formula  space group  method  result
Rb2Be2Si2O7  Pnn2  r2SCAN meta-GGA  m_e* along b 0.46 m0; electron effective mass along [001] 0.53 m0; conduction-band effective mass along a 0.54 m0
Mg30ZnFeO32  P4/mmm  r²SCAN+U  average electron effective mass 13.00 m0